| crystal | symmetry | functional | result |
|---|---|---|---|
| Zn2CoTeO6 | C2/c | r²SCAN+U | √⟨u²⟩ per Cartesian component for Zn at 298 K 0.080 Å; √⟨u²⟩ per Cartesian component for Co at 298 K 0.077 Å; √⟨u²⟩ per Cartesian component for Te at 298 K 0.059 Å; √⟨u²⟩ per Cartesian component for O at 298 K 0.081 Å |
| monoclinic Al1 In2 Mn1 S6 | No. 15 | r²SCAN | √⟨u²⟩ per Cartesian component for Mn at 298 K 0.099 Å; √⟨u²⟩ per Cartesian component for In at 298 K 0.103 Å; √⟨u²⟩ per Cartesian component for Al at 298 K 0.098 Å; √⟨u²⟩ per Cartesian component for S at 298 K 0.112 Å |
| tetragonal Ge1 N1 Sc3 | No. 127 | r²SCAN | √⟨u²⟩ per Cartesian component for Sc at 298 K 0.082 Å; √⟨u²⟩ per Cartesian component for Ge at 298 K 0.089 Å; √⟨u²⟩ per Cartesian component for N at 298 K 0.069 Å |
| ilmenite-type NiMnO3 | - | r²SCAN+U | √⟨u²⟩ per Cartesian component for Ni at 298 K 0.061 Å; √⟨u²⟩ per Cartesian component for Mn at 298 K 0.051 Å; √⟨u²⟩ per Cartesian component for O at 298 K 0.064 Å |
| Sm2MnGa6 | Fm-3m | r²SCAN | √⟨u²⟩ per Cartesian component for Sm at 298 K 0.079 Å; √⟨u²⟩ per Cartesian component for Mn at 298 K 0.081 Å; √⟨u²⟩ per Cartesian component for Ga at 298 K 0.086 Å |
| hexagonal Cd1 Cs5 F15 Ni4 | No. 194 | r²SCAN+U | √⟨u²⟩ per Cartesian component for Cs at 298 K 0.125 Å; √⟨u²⟩ per Cartesian component for Cd at 298 K 0.086 Å; √⟨u²⟩ per Cartesian component for Ni at 298 K 0.092 Å; √⟨u²⟩ per Cartesian component for F at 298 K 0.119 Å |
| hexagonal Ba3 Gd1 O9 Ru2 | No. 194 | r²SCAN | √⟨u²⟩ per Cartesian component for Ba at 298 K 0.097 Å; √⟨u²⟩ per Cartesian component for Gd at 298 K 0.063 Å; √⟨u²⟩ per Cartesian component for Ru at 298 K 0.060 Å; √⟨u²⟩ per Cartesian component for O at 298 K 0.103 Å |
| orthorhombic potassium calcium bromide (KCaBr3) | No. 62 | r²SCAN+rVV10 | √⟨u²⟩ per Cartesian component for K at 298 K 0.189 Å; √⟨u²⟩ per Cartesian component for Ca at 298 K 0.132 Å; √⟨u²⟩ per Cartesian component for Br at 298 K 0.170 Å |